Calculated properties

Within MACE-MPA-0 (machine-learned potential), platinum diantimonide (PtSb2) (Pa-3) (in the unit cell of AuSb2) is found to have a min. optical phonon freq. at Γ (imag. as negative) of 62.73 cm-1.